We ran r2SCAN+rVV10 on Sc5Te2 [Cmcm] (face: (0 1 0), rich: Sc) and found that its minimum surface energy among (010) terminations at the Sc-rich end of the chemical potential range is 0.56 J m-2 and its (010) work function (most stable termination, Sc-rich limit) is 3.71 eV.